Calculated properties

* TiLiKSe3 (C2/c, #15): r²SCAN+rVV10 mean phonon frequency (K) 99 cm-1, mean phonon frequency (Li) 257 cm-1, mean phonon frequency (Ti) 237 cm-1, mean phonon frequency (Se) 126 cm-1